Calculated properties

## C₃₂H₂₈Br₂N₈O₂ in P1̄
r2SCAN+rVV10 shifted to the HSE06 gap results
refractive index at 589 nm for light polarized at 39° to b: 1.63
real part of the refractive index at 589 nm with the electric field 15° off the a axis: 1.87
principal refractive index at 589 nm (axis inclined 44° to c): 2.02

## Cu₅ZnO₈ in F4̄3m
r2SCAN meta-GGA results
pressure coefficient of the band gap dE_g/dP: -1.3 meV/GPa
computed V(dE_g/dV): 0.24 eV
computed slope of the minimum direct gap vs. ln(V/V0): 0.13 eV
normalized volume derivative of the magnetic moment, (V/M)(dM/dV): 0.13
bulk modulus: 187 GPa